First-principles data

Within r²SCAN+rVV10, a short-circuited TiN(111)/Al0.67Sc0.33N(0001)/TiN(111) capacitor with a wurtzite film and Ti-terminated electrodes (8 cation planes thick, ordered alloy with zigzag chains of the rarer cation, rock-salt TiN strained to fit the film, single domain, with 1/3 O added for each outermost cation at its top interface, polarized toward the top interface, at the interface that the polarization points toward) (remark: not checked against measurements; the electrode is strained by up to 5.6%) is found to have a greatest out-of-plane protrusion of the film's O atoms past its interfacial cation layer of 1.69 Å.